Calculated properties

According to transition-state theory on ωB97M-V//r2SCAN+rVV10, the etch step (*O)2SiF(OH) + HF(g) + NH3(g) → (*O)SiF2(OH) + *OH + NH3(g) (HF breaking the Si-O back bond, with NH3 as the proton's relay) on hydroxylated α-quartz SiO2(0001) with 9.7 geminal silanols per nm² (1.44 nm^2 surface supercell) (remark: r2SCAN+rVV10 missed its lab check on barriers) has a log10(k/s⁻¹) from the adsorbed state at 25 °C of -5.8, a log10(k/s⁻¹) from the adsorbed state at 250 °C of 2.1 and a log10(k/s⁻¹) from the adsorbed state at 600 °C of 6.3.

According to transition-state theory on rev-vdW-DF2//r2SCAN+rVV10, the etch step (*Ge)2(*GeH)GeF + HF(g) + NH3(g) → (*Ge)2GeF2 + *GeH2 + NH3(g) (HF breaking the Ge-Ge dimer bond, with NH3 as the proton's relay) on hydrogen-passivated Ge(100)-2×1 surface with one hydrogen atom on each dimer atom (supercell cross-section 1.28 nm²) (remark: r2SCAN+rVV10 missed its lab check on barriers) has a log10(k/s⁻¹) for barrier crossing from the adsorbed state at 25 °C of -1.1 and a log10(k/s⁻¹) for barrier crossing from the adsorbed state at 250 °C of 5.0.

At the transition-state theory on HSE06-D3(BJ)//r2SCAN+rVV10 with a CCSD(T) cluster correction level, the reaction Ga(CH3)2* + H* → GaCH3* + CH4(g) (elimination from an adsorbed fragment; the group's CH3 leaves with the other site's H) at two bonded surface atoms (Ge-Ga(CH3)2 and Ge-H) on otherwise H-covered Si(110) (1.25 nm² cell) (remark: not checked against measurements) shows a log₁₀ k at 400 °C (barrier crossing, k in s⁻¹) of -2.6, a log₁₀ k at 600 °C (barrier crossing, k in s⁻¹) of 1.0, a log₁₀ k at 800 °C (barrier crossing, k in s⁻¹) of 3.2 and a log₁₀ k at 1000 °C (barrier crossing, k in s⁻¹) of 4.8.

According to transition-state theory on rev-vdW-DF2//r2SCAN+rVV10, the reaction SiH2Cl2(g) → SiHCl2* + H* (dissociative adsorption) at the two atoms of one dimer (bare Si and bare Si) on clean Si(001)-(2×1) (periodic surface cell, 2.36 nm²) (remark: r2SCAN+rVV10 missed its lab check on barriers) has a log10(k/s⁻¹) from the adsorbed state at 800 °C of 10.3 and a log10(k/s⁻¹) from the adsorbed state at 1000 °C of 10.5.

At the transition-state theory on HSE06-D3(BJ)//r2SCAN+rVV10 level, the ligand transfer F* + SiCl3(CH3) → Cl* + SiFCl2(CH3), which hands Cl to a top In atom (originally bonded to 3 O and 3 F) on fluorinated (111) facet of bixbyite In2O3 carrying 3.4 F per square nanometre (1.78 nm^2 surface supercell) (remark: r2SCAN+rVV10 missed its lab check on barriers; the reagent may bind far more strongly at the surface's O) shows a log10(k/s⁻¹) from the adsorbed state at 150 °C of 2.2, a log10(k/s⁻¹) from the adsorbed state at 250 °C of 3.9 and a log10(k/s⁻¹) from the adsorbed state at 350 °C of 5.1.

At the transition-state theory on rev-vdW-DF2//r2SCAN+rVV10 level, the reaction N-Zr(C5H5)(NH2)2* + NH3 → N-Zr(NH2)3* + CpH (co-reactant's ligand exchange; following N-H* + ZrCp(NMe2)3 → N-Zr(C5H5)(NMe2)2* + HNMe2 and then N-Zr(C5H5)(NMe2)2* + NH3 → N-Zr(C5H5)(NH2)(NMe2)* + HNMe2 and then N-Zr(C5H5)(NH2)(NMe2)* + NH3 → N-Zr(C5H5)(NH2)2* + HNMe2; the grafted Zr is bonded to one NH of the surface) on (0001)-oriented beta-Si3N4 with surface concentrations of 6.0 NH2/nm2 and 6.0 NH/nm2 (slab area 1.50 nm² per cell) (remark: r2SCAN+rVV10 missed its lab check on barriers; a higher saddle may lie on the way) shows a log10(k/s⁻¹) from the adsorbed state at 300 °C of -1.3 and a log10(k/s⁻¹) from the adsorbed state at 400 °C of 1.1.

According to transition-state theory on RPBE//r2SCAN+rVV10, the reaction SiH3* → SiH2* + H* (further dissociation; following SiH3(NiPr2) → SiH3* + NiPr2*; the grafted Si is bonded to one O of the surface) on bare (0001)-oriented α-Al2O3 substrate (periodic surface cell, 1.37 nm²) (remark: not checked against measurements) has a log10 k (k in s⁻¹) at 100 °C of 8.0, a log10 k (k in s⁻¹) at 200 °C of 8.9, a log10 k (k in s⁻¹) at 300 °C of 9.4 and a log10 k (k in s⁻¹) at 400 °C of 9.8.